rev-vdW-DF2 run on Mo_5/Gr, before reaction with the surface (remark: the same calculation in r2SCAN+rVV10 missed its lab check; the program warned about an electronic state) finished: energy of the heaped or upright form less the flat-lying form = -1.76 eV
PBE0-D3(BJ)/SMD//B3LYP-D4 with no outer waters run on aqueous conversion of [In(C2H3N)(H2O)5]³⁺ (octahedral, singlet, ligand bound by 1 N) to [In(C2H3N)(H2O)6]³⁺ (pentagonal bipyramidal, singlet, ligand bound by 1 N), balanced by liquid water; ligand, in any protonation state: acetonitrile (remark: not checked against measurements) finished: standard Gibbs energy difference (products − reactants) at 25 °C = 24.8 kJ mol⁻¹
HSE06 run on B1 MgO, copper-on-magnesium substitution, global-minimum configuration found for each charge state (remark: the supercell may bias an open shell's anisotropy; not checked against measurements) finished: change in formation energy per unit tensile biaxial strain in the (001) plane for charge state +1 with the Fermi level at the valence band maximum = 19 meV/%, slope of defect formation energy vs. tensile strain, uniaxial stress along [110], charge +1, Fermi level at the valence band edge = 9 meV/%
harmonic transition-state theory on optB88-vdW//rev-vdW-DF2 run on loss of one H atom from adsorbed SiH4 to the surface, forming SiH3* and H*, on Si-terminated WSi2(112) in the tetragonal phase (remark: the same calculation in rev-vdW-DF2 missed its lab check on barriers) finished: log10 of the forward rate constant in s⁻¹ at 200 °C = 5.5, log10 of the forward rate constant in s⁻¹ at 300 °C = 6.4, log10 of the forward rate constant in s⁻¹ at 400 °C = 7.1, base-10 logarithm of the per-site reverse rate constant in s⁻¹ at 300 °C and unit coverages = -2.3, log10 of the reactive sticking coefficient at 300 °C = -4.9
optB88-vdW//r2SCAN+rVV10 run on amorphous SiO2 film surface with an areal OH density of 4.1/nm², MoF6 adsorbed on a full inhibitor layer of butylphosphonic acid (bound by BuPO3H2 + OH* → PC4H10O3* + H2O; 3.4 per nm²), 1.45 nm² supercell (remark: not checked against measurements; one patch of a glass that a learned potential made; the slab has a lower form) finished: molecular E_ads, negative for exothermic adsorption = -0.92 eV
optB86b-vdW run on parallel heterobilayer of PtSe2 on ZrS2 with AbC BcA stacking, registry given bottom first, anions in caps, strained to a shared lattice constant a (remark: not checked against measurements; sensitive to the choice of valence shells) finished: stacking energy relative to AbC AbC = 24.43 meV per unit cell, vdW gap d_vdW (atomic plane to atomic plane) = 3.048 angstrom
LAK on r2SCAN geometries run on amorphous ternary oxide containing indium and zinc in a mole ratio of 1 to 1, O atom (bonded to 1 In and 3 Zn; 3.14 Å from the defect) at an O vacancy holding two H (charge +2; as one H on metal and a hydroxyl; the missing O was bonded to 4 In; nearest metals In at 1.9 Å, In at 2.2 Å, In at 2.3 Å, In at 2.3 Å and Zn at 3.5 Å) (remark: such values missed their lab check; a learned potential made the glass) finished: C_Q(¹⁷O) = -1.40 MHz
DD-PBE0 run on N on O's site in amorphous In-Ga-Zn oxide (In:Ga:Zn = 3:1:1), at an O site originally bonded to In at 2.06 Å, In at 2.06 Å, In at 2.17 Å, Fermi level at the conduction band minimum, against ½N2 and ½O2 (remark: a learned potential made the glass; not checked against measurements, and a related check on crystals missed; a single hole may be bound too weakly; one site in one model) finished: defect formation energy, q = 0 = 4.26 eV
r²SCAN run on amorphous InGaZnO4 of low density (5.53 g/cm³), Ga atom (bonded to 4 O; 3.98 Å from the defect) at an O vacancy holding two H (charge +2; as one H on metal and a hydroxyl; the missing O was bonded to 1 In and 2 Ga; nearest metals Ga at 1.7 Å, In at 2.2 Å, Ga at 2.5 Å, Zn at 3.0 Å and Ga at 3.5 Å) (remark: such values missed their lab check; a learned potential made the glass) finished: C_Q(⁷¹Ga) = -23.8 MHz, asymmetry parameter of the nuclear quadrupole interaction = 0.61
PBEsol (partly with r2SCAN force constants) + T-matrix and Boltzmann transport run on zinc-blende GaAs [F-43m], Nb on Ga's site, neutral, 2 unpaired electrons, 1e20 defects/cm³ (remark: the same calculation in r2SCAN missed its lab check; leaves out scattering by the defect's spin or reorientation; from a small supercell, whose images affect the defect strongly) finished: κ_lat at 300 K with the defects modeled as pure mass disorder = 34.3 W m-1 K-1, lattice thermal conductivity at 300 K with defect scattering from force-constant changes only = 25.8 W m-1 K-1
r2SCAN+rVV10 run on amorphous HfO2 film surface with an areal OH density of 6.7/nm², reaction O-H* + HfCp2Me2 → O-Hf(C5H5)2Me* + CH4 (HfCp2Me2 = bis(cyclopentadienyl)dimethylhafnium) at a full inhibitor layer of trimethoxy(propyl)silane (bound by Si(nPr)(OMe)3 + H* → SiC5H13O2* + CH4O; 2.5 per nm²), less one molecule per cell,, 1.19 nm² supercell (remark: one patch of a glass that a learned potential made) finished: H–C distance of the forming or breaking bond in the activated complex = 1.50 angstrom, Hf–O distance of the forming or breaking bond in the activated complex = 2.16 angstrom, O–H distance of the forming or breaking bond in the activated complex = 1.09 angstrom, Hf–C distance of the forming or breaking bond in the activated complex = 2.68 angstrom
HSE06 run on Ca-Hf co-doped wurtzite GaN with 25% Ca and 25% Hf on the cation sites, zero stress, single Ga24Ca12Hf12N48 SQS, monodomain state (remark: the same calculation in r2SCAN+rVV10 missed its lab check) finished: piezoelectric coefficient d33 = 22.9 pm/V, piezoelectric coefficient d31 = -8.7 pm/V, piezoelectric coefficient d15 = -3.4 pm/V, piezoelectric strain coefficient d33,f of a laterally clamped film, along c = 11.38 pm/V
PBEsol on r2SCAN+rVV10 geometries run on (Al, H) co-doped rutile TiO2 (1 Ti-site Al and 1 interstitial H in 8 f.u.), (001) film at a biaxial strain of -2%, lowest-energy atomic arrangement found, space group P1, ideal rutile basis with a ≤ b (remark: not checked against measurements) finished: a-axis Born effective charge averaged over the Al atoms = 3.61 e, average Z*bb(Al) = 3.55 e, mean Z*cc(Al) = 3.87 e, a-axis Born effective charge averaged over the Ti atoms = 5.90 e, average Z*bb(Ti) = 6.09 e, mean Z*cc(Ti) = 6.91 e
r²SCAN run on Σ11 (77-1)/(-5-57)[1-10] asymmetric tilt grain boundary in fcc Cu (remark: a lower structure may exist; may depend on the cell's size) finished: min. Cu-Cu interatomic distance, d_min = 2.34 angstrom
rev-vdW-DF2 run on Si(100)-(2×1) surface made up of H–Si–Si–NH2 dimers with all NH2 groups on one side of the row, band of the bend of NH bonded to two Si (the higher in wavenumber of 2 such; one mode per cell) at the reacting site after the step N-H* + SiMe3(NMe2) → N-SiMe3* + HNMe2, cell area 1.2 nm² (remark: not checked against measurements; the product may have lower forms) finished: infrared intensity I⊥ (per cell, field perpendicular to the surface plane) = 35 km/mol
RPBE on rescaled rev-vdW-DF2 geometries run on Al3Sc(111) slab with one Ru atom substituted at the Al site 2.5 Å below its Al/Sc-terminated surface (remark: the same calculation in rev-vdW-DF2 missed its lab check on pure metals) finished: substitution energy E_sub (Ru on the Al site, elemental solid reference states) = -0.11 eV, E_seg (vs. equivalent site 4.9 Å deep, negative when this site is preferred) = 0.06 eV
r2SCAN+rVV10 with PBEsol's Born charges and ε∞ run on perovskite polymorph of NaTaO3, epitaxial (001) film, in-plane biaxial strain of -2%, orthorhombic Pnma, pseudocubic a ≤ b, monodomain, 0 K, strain held fixed (remark: this method missed its lab check; the soft mode is very sensitive to the pseudopotentials) finished: large-signal out-of-plane permittivity over ±1 MV/cm = 189, out-of-plane induced polarization at 1 MV/cm = 16.64 μC/cm², out-of-plane Wst at 1 MV/cm = 5.59 J/cm³
PBE0-D3(BJ) on r2SCAN+rVV10 geometries run on hydrogenated amorphous silicon nitride (SiN:H) with 20% H (modelled as Si44N62H26), reaction Si-H + NH3 → Si-NH2 + H2 of one molecule with one Si-H bond, mean over 3 typical bonds (remark: barely checked against measurements; the glass is a bond-switching model; probably about 0.2 eV too low, to judge by coupled cluster on molecules) finished: activation energy Ea from the lowest-energy pre-reaction state at the bond = 2.22 eV
r2SCAN+rVV10 run on iPrOH adsorbed on TiN(111), with a full layer of O in the places of the next N, and H on one O in three, non-dissociative adsorption, θ = 1.08 nm⁻² (remark: not checked against measurements; an idealized termination) finished: binding energy to the surface (negative if bound) = -0.84 eV
r2SCAN+rVV10 run on β-ZrF4(100) with one ZrF4 adunit, reaction ZrCl3* + F* + HCl(g) → ZrCl4* + HF(g) at the added Zr atom (originally bonded to 6 F), 1.54 nm² surface cell (remark: not checked against measurements; a state may be metastable) finished: ligand-uptake reaction energy = 0.53 eV
r2SCAN+rVV10//rev-vdW-DF2 run on H-transfer step from adsorbed CH2C(C)C(C)CHO to the Ru(0001) surface, CH2C(C)C(C)CHO* → CH2C(C)C(C)CO* + H* (remark: the same calculation in rev-vdW-DF2 missed its lab check) finished: activation energy (Ea) relative to the adsorbed reactant state = 0.87 eV
r2SCAN+rVV10 run on Sn_Si in free-standing monolayer WSi2N4 (remark: such values missed their lab check) finished: (0/1-) acceptor level above the valence band = 0.55 eV, (0/1-) acceptor level below the conduction band = 1.69 eV, ε(0/-1) − E_vac = -4.66 eV
r2SCAN molecular dynamics run on bare W(100), one impact of a neutral 25 eV He atom, incident along the normal, on a line that passes 1.08 Å from W at the top and 1.44 Å from W 1.5 Å below the top, slab at 0 K (remark: one trajectory, not a mean) finished: max. He depth relative to the highest host atom (positive below, negative above) = 0.72 angstrom, minimum projectile–W distance along the trajectory = 1.08 angstrom, highest single-atom tungsten recoil energy in the target = 1.18 eV
a mean-field microkinetic model on optB88-vdW//rev-vdW-DF2 (worse than guessing on published processes) run on thermally activated ALD of RuAl on aluminum-terminated RuAl(100) with RuH2(PF3)4 in the first half-cycle and Al(CH3CH(CH2)CH3)3 in the second, doses: 10 Pa for 2 s then 100 Pa for 10 s, with 5 s purges (remark: this model missed its lab check; growth from the precursor alone may be false; no growth of RuAl, with solid AlP favoured; that may be false, as this functional puts deposition too far uphill; the co-reactant alone keeps depositing its own metal) finished: net GPC (Al, 100 °C) = 0.00 atoms/nm², net GPC (Ru, 100 °C) = 0.00 atoms/nm², net GPC (Al, 200 °C) = 1.0 atoms/nm², net GPC (Ru, 200 °C) = 0.0088 atoms/nm²